Computed values

Task: estimate the r²SCAN result for V₂TiB₂C (No. 65).
Answer: heat of formation -0.90 eV atom⁻¹